1. amorphous multicomponent oxide with In, Ga and Zn cations in a mole ratio of 4:1:1, In atom (neighbours O at 2.14, 2.14, 2.16, 2.22 and 2.25 Å; nearest metal In at 3.16 Å; 7.15 Å from the defect) at an O vacancy holding one H (charge 0; as H on metal; the missing O was bonded to 3 In and 1 Zn; nearest metals Zn at 1.6 Å, In at 2.1 Å, In at 2.2 Å, In at 3.6 Å and In at 3.6 Å): LAK on r2SCAN geometries (remark: a learned potential made the glass; this form is never the stable one in HSE06) Ns↑ − Ns↓ in the atom's PAW sphere 0.001 electrons, np↑ − np↓ within the atomic PAW sphere 0.001 electrons, spin-up minus spin-down d occupation in the atom's PAW sphere 0.000 electrons
2. elementary step CH3CH2CH2* + * → CH3CH2CH* + H* on Co(0001): RPBE//rev-vdW-DF2 (remark: not checked against measurements) reaction energy at infinite separation of the adsorbed species -0.18 eV
3. Si(100)-(2×1):Cl surface (one Cl per dimer atom) after substitution of F for Cl at 5.1 sites/nm², recoil ejection of F from the surface, kick along the outward normal to the F atom, which has 1 F-Si bond to the surface and lies 0.42 Å below the highest atom, 1.18 nm² cell at 0 K: r2SCAN molecular dynamics (remark: not checked against measurements) outward kinetic energy of the emitted fluorine atom far from the surface, estimated for a recoil of 6.879 eV 0.19 eV, outward kinetic energy of the emitted fluorine atom far from the surface, estimated for a recoil of 8.312 eV 1.91 eV
4. isolated Cu adatom at an Zn-alloyed B-type step edge on Cu(111) (Zn in alternate edge sites): r2SCAN+rVV10 (remark: this method missed its lab check on metal adatoms; the added element's arrangement is assumed) adsorption energy at the step foot, relative to the free atom (negative = bound) -3.827 eV
5. amorphous In-Ga-Zn oxide (In:Ga:Zn = 5:1:6), Zn atom (neighbours O at 1.92, 1.94, 1.97 and 2.03 Å; nearest metal Zn at 2.89 Å; 2.39 Å from the defect) at interstitial H (charge +1; as a hydroxyl; nearest metals Zn at 2.4 Å, Zn at 2.6 Å, In at 2.7 Å, In at 2.9 Å and Zn at 3.0 Å): DFT (r2SCAN) (remark: such values missed their lab check; a learned potential made the glass) ⁶⁷Zn NQCC (C_Q) 13.0 MHz, quadrupolar asymmetry 0.76
6. substitutionally doped 2H-WS2 (P63/mmc, Nb on W, site fraction 12.5%, N_Nb = 2.3×10²¹ cm⁻³), bulk layered crystal, periodic array of neutral dopants, at the undoped r2SCAN+rVV10 lattice, no spin-orbit coupling: HSE06 on r2SCAN+rVV10 geometries (remark: not checked against measurements) root-mean-square matrix element for hole scattering by dopants, multiplied by the cell volume, at wavevector transfer 1.14 Å⁻¹ and 0.96 eV from the band edge 81 eV Å³
7. freestanding (001)-oriented ZrO2 thin film 6 cation layers thick, cut from the ferroelectric orthorhombic Pca2_1 phase, polar axis c, with 4 H2O taken up on each face per 27 Å² cell, faces named by its polarization as cut: r2SCAN+rVV10 (remark: not checked against measurements; the film left that phase as it relaxed, and what it became depends on the search; some molecules are loosely bound and turn easily; sensitive to the arrangement of H) E_vac(P+ face) − E_vac(P− face) -1.51 eV
8. GaN, diffusion of the P_N-V_N complex, path: the lowest for long-range travel, charge +1: DFT (r2SCAN) (remark: a rival form or path lies close; a doubtful electronic state; not checked against measurements) diffusion barrier at -1.5% volume change under isotropic (hydrostatic) strain 4.418 eV, diffusion barrier at +1.5% volume change under isotropic (hydrostatic) strain 4.318 eV, migration energy at -2% biaxial strain in the (001) plane 4.598 eV, migration energy at +2% biaxial strain in the (001) plane 4.111 eV, activation energy for migration in the most favorable orientation, uniaxially stressed along [100] to -1% strain 4.344 eV, activation energy for migration in the most favorable orientation, uniaxially stressed along [100] to +1% strain 4.289 eV